Computed values

| crystal | space group | case | method | remark | result | lab value |
|---|---|---|---|---|---|---|
| VBr2I | Cmcm, No. 63 | Cl substitutional on Br, 1 of 16 replaced | r2SCAN+D3(BJ)-ATM | - | net spin magnetic moment per cell 16 Bohr magnetons; largest atomic spin magnetic moment 1.944 Bohr magnetons | - |
| FrRb2Br3 (francium rubidium bromide) | P-3m1, No. 164 | (10-10)-oriented surface, d_slab = 4.3 Å | PET-MAD-S 1.6 (machine-learned potential) | - | surface energy γ 0.2 J/m2 | - |
| Sc3InN4 | Pmmn | - | PBEsol | - | calculated width of the largest electronic gap close to EF 0.543 eV; calculated energy gap between occupied and unoccupied states 0.543 eV | - |
| Fe-Pt-Ni compound Fe3Pt2Ni5 | P2/m, No. 10 | - | r2SCAN | - | average DOS within approximately ±0.4 eV of the Fermi level 0.747 states/eV per atom; spin polarization around the Fermi energy -55.49 %; largest atomic spin magnetic moment 3.066 Bohr magnetons | - |
| FeCoPI | Pmm2, No. 25 | ultrathin sheet, 1L | MACE-MPA-0 (machine-learned potential) | doubtful: it includes the strain energy of another functional's geometry | ΔEf 0.1 eV/atom | - |
| InAl2P2Sb | I-4m2, No. 119 | - | PBEsol | - | lowest zone-center optical phonon frequency (negative if imaginary) 66.11 cm⁻¹ | - |
| SnGe3 (tin germanide) | R-3m, No. 166 | Al substitutional on Ge (site 3 of 3), 4.17% Al doping | LDA | - | average DOS within approximately ±0.4 eV of the Fermi level 0.123 states/eV per atom | - |
| niobium disulphide (NbS2) | R3m, No. 160 | ultrathin sheet, 1L | rVV10 | - | vacuum work function 5.5 eV | - |
| Y3PdZn3Ge2 (yttrium palladium zinc germanide) | P-62m, No. 189 | (10-10)-oriented surface, d_slab = 11.8 Å | PBEsol | - | vacuum work function 3.1 eV | - |
| orthorhombic zinc silicon nitride | Pna21, No. 33 | Ge substitutional on N (site 2 of 2), 1 of 16 replaced | r2SCAN | - | substitution energy E_sub 6.6 eV | - |
| CaF2 | Pnma | - | PBEsol+U | - | calculated width of the largest electronic gap close to EF 7.683 eV; calculated energy gap between occupied and unoccupied states 7.683 eV | CaF2 (Fm-3m): band gap = 12.1 eV (bulk) |
| yttrium tantalate (YTaO4) | Pmn21, No. 31 | (100)-oriented surface, d_slab = 5.3 Å | r2SCAN | - | surface energy γ 1.2 J/m2 | - |